Calculated properties

| compound | symmetry | system | functional | remark | maximum drift velocity of electrons [10⁷ cm/s] | field at which electrons reach 90% of their maximum velocity [kV/cm] | field at the electrons' peak velocity [kV/cm] | fall of the electrons' velocity between the field of its maximum and twice that field [%] | drift velocity of electrons at 100 kV/cm [10⁷ cm/s] | mean energy of electrons at 100 kV/cm [eV] |
|---|---|---|---|---|---|---|---|---|---|---|
| AgCd2InS4 | Pmn21 | bands: hse06, direction: fastest, kelvin: 300, field: 100, length: 50 | ensemble Monte Carlo (on r2SCAN's valleys corrected by HSE06) | - | 2.00 | 38 | 50 | 34 | 1.32 | 1.058 |
| SrZn2O3 | Cmc21 | bands: hse06, direction: fastest, kelvin: 300, field: 100, length: 50, height: 1.37 | ensemble Monte Carlo (on r2SCAN's valleys corrected by HSE06, with an input set by hand) | with an input chosen by hand | 2.00 | 280 | 370 | 33 | 0.98 | 0.053 |